{"formula": "Ba4Ta2O9", "sg": "P-3c1", "xc": "r2SCAN meta-GGA", "hole effective mass in the ab plane [m_0]": 5.0}
{"formula": "TiFeSb", "sg": "F-43m", "xc": "r2SCAN meta-GGA", "density of states at the Fermi level with spin-orbit coupling [per eV per atom]": 0.40}
{"formula": "RbPb2Nb3O10", "sg": "P4/mmm", "xc": "r2SCAN meta-GGA", "minimum niobium–oxygen bond distance d_min [Å]": 1.76, "minimum lead–oxygen bond distance d_min [Å]": 2.65, "minimum rubidium–oxygen bond distance d_min [Å]": 3.16}
{"formula": "CsErCdTe3", "sg": "Cmcm", "xc": "r2SCAN+rVV10", "hole effective mass along the a axis [m_0]": 0.21, "hole effective mass along c [m_0]": 0.99, "b-axis hole effective mass [m_0]": 2.4}
{"formula": "Ti2VC2", "sg": "C2/m", "xc": "r2SCAN meta-GGA", "mean atoms-in-molecules (AIM) basin volume for Ti [Å^3]": 9.5, "mean atoms-in-molecules (AIM) basin volume for V [Å^3]": 13.3, "mean atoms-in-molecules (AIM) basin volume for C [Å^3]": 12.7}
{"formula": "Mg2InTaO6", "sg": "R3", "xc": "r2SCAN meta-GGA", "electric field gradient (EFG) V_zz at indium nuclei [×10²¹ V/m²]": 5.92, "(V_xx − V_yy)/V_zz at the In site": 0.00, "modulus of the indium nuclear quadrupole coupling e²Qq/h [MHz]": 110, "maximum indium nuclear quadrupole resonance (NQR) frequency [MHz]": 18.4, "electric field gradient (EFG) V_zz at tantalum nuclei [×10²¹ V/m²]": 8.79, "(V_xx − V_yy)/V_zz at the Ta site": 0.00}
{"formula": "Li3VSe4", "sg": "P-43m", "xc": "r2SCAN+rVV10", "minimum vanadium–selenium bond distance d_min [Å]": 2.28, "minimum lithium–selenium bond distance d_min [Å]": 2.54}
{"formula": "Nb2V3Ga", "sg": "P63/mmc", "xc": "r2SCAN meta-GGA", "g(E_F) [per eV per atom]": 1.05}